Simulation summary

formula & space group & system & theory & result \\
\hline
Heusler ScPd$_{2}$Sn & - & - & DFT-PBEsol & square-wire resistivity ρ (w = 8 nm, T = 300 K) 68.1 uOhm cm \\
TiVB$_{2}$ & Amm2, no. 38 & - & DFT-PBEsol & square-wire resistivity ρ (w = 8 nm, T = 300 K) 13.5 uOhm cm \\
Mg$_{2}$Ni$_{3}$Ge & R$\bar{3}$m, no. 166 & - & DFT-PBEsol & square-wire resistivity ρ (w = 8 nm, T = 300 K) 15.5 uOhm cm \\
CuPdTe$_{2}$ & P$\bar{3}$m1, no. 164 & - & DFT-PBEsol & square-wire resistivity ρ (w = 8 nm, T = 300 K) 26.9 uOhm cm \\
GeAsTe$_{3}$ & P2$_{1}$/m, no. 11 & - & DFT-PBEsol & square-wire resistivity ρ (w = 8 nm, T = 300 K) 73.3 uOhm cm \\
Sc$_{2}$AsSe & R$\bar{3}$m, no. 166 & - & DFT-PBEsol & square-wire resistivity ρ (w = 8 nm, T = 300 K) 35.2 uOhm cm \\
Ru$_{4}$Pd$_{2}$Ag$_{7}$Zn$_{2}$Ge$_{2}$Si & P4/mmm, no. 123 & - & DFT-PBEsol & square-wire resistivity ρ (w = 8 nm, T = 300 K) 15.5 uOhm cm \\
Dy$_{2}$MgGe$_{2}$ & P4/mbm, no. 127 & - & DFT-PBEsol & square-wire resistivity ρ (w = 8 nm, T = 300 K) 49.2 uOhm cm \\
Ti$_{2}$AlC MAX phase & P6$_{3}$/mmc, no. 194 & - & DFT-PBEsol & square-wire resistivity ρ (w = 8 nm, T = 300 K) 17.0 uOhm cm \\
VMo$_{2}$ & P$\bar{3}$m1, no. 164 & spin-orbit: if heavy & DFT-r2SCAN & square-wire resistivity ρ (w = 8 nm, T = 300 K) 10.2 uOhm cm \\
Mo2RuAl4B2 & Cmmm & - & DFT-PBEsol & square-wire resistivity ρ (w = 8 nm, T = 300 K) 35.4 uOhm cm \\
NiP2 & Pnnm & - & DFT-PBEsol & square-wire resistivity ρ (w = 8 nm, T = 300 K) 43.1 uOhm cm \\
Ni$_{9}$In$_{7}$Ga$_{2}$ & P6/mmm, no. 191 & - & DFT-PBEsol & square-wire resistivity ρ (w = 8 nm, T = 300 K) 7.4 uOhm cm \\
zirconium silicon selenide & P4/nmm, no. 129 & - & DFT-PBEsol & square-wire resistivity ρ (w = 8 nm, T = 300 K) 67.2 uOhm cm \\
Sc$_{3}$S$_{4}$ & Cmmm, no. 65 & - & DFT-PBEsol & square-wire resistivity ρ (w = 8 nm, T = 300 K) 40.1 uOhm cm \\
NiCuAl$_{3}$ & Cmcm, no. 63 & - & DFT-PBEsol & square-wire resistivity ρ (w = 8 nm, T = 300 K) 18.0 uOhm cm \\
Li$_{2}$Y$_{2}$MgHfZr$_{3}$N$_{8}$ & P3m1, no. 156 & - & DFT-PBEsol & square-wire resistivity ρ (w = 8 nm, T = 300 K) 33.2 uOhm cm \\
V$_{2}$CH & P3m1, no. 156 & - & DFT-PBEsol & square-wire resistivity ρ (w = 8 nm, T = 300 K) 23.0 uOhm cm \\
Na$_{2}$Ca$_{2}$N & P$\bar{3}$m1, no. 164 & - & DFT-PBEsol & square-wire resistivity ρ (w = 8 nm, T = 300 K) 15.6 uOhm cm \\
rhodium dioxide & P4$_{2}$/mnm, no. 136 & - & DFT-PBEsol & square-wire resistivity ρ (w = 8 nm, T = 300 K) 23.9 uOhm cm \\
Ti4GeB4N & P63/mmc & - & DFT-PBEsol & square-wire resistivity ρ (w = 8 nm, T = 300 K) 49.5 uOhm cm \\
body-centered cubic molybdenum & - & - & DFT-r2SCAN & square-wire resistivity ρ (w = 8 nm, T = 300 K) 14.1 uOhm cm; Drude relaxation time at 300 K (r2SCAN, with any spin-orbit correction) 11.9 fs; phonon contribution to the resistivity at 77 K from Ziman's formula with the r2SCAN functional and any spin-orbit coupling (SOC) correction 0.59 uOhm cm; unscreened free-carrier plasma energy (r2SCAN meta-GGA, any SOC correction included) 8.67 eV; d ln ρ$_{e}$-ph/dT at T = 300 K (r2SCAN, SOC-corrected where applicable) 0.381 % per K; ratio of worst-direction to best-direction resistivity in r2SCAN, after any SOC correction 1.00 \\
β-nickel monoaluminide & - & - & DFT-PBEsol & square-wire resistivity ρ (w = 8 nm, T = 300 K) 15.2 uOhm cm \\
Zr$_{4}$MoGe$_{3}$ & P$\bar{3}$1m, no. 162 & - & DFT-PBEsol & square-wire resistivity ρ (w = 8 nm, T = 300 K) 77.1 uOhm cm \\
Zr$_{5}$BSb$_{3}$ & P6$_{3}$/mcm, no. 193 & - & DFT-PBEsol & square-wire resistivity ρ (w = 8 nm, T = 300 K) 39.7 uOhm cm \\
SmNiC$_{2}$ & Amm2, no. 38 & - & DFT-PBEsol & square-wire resistivity ρ (w = 8 nm, T = 300 K) 51.5 uOhm cm \\
KAu$_{5}$ & P6/mmm, no. 191 & - & DFT-PBEsol & square-wire resistivity ρ (w = 8 nm, T = 300 K) 18.7 uOhm cm \\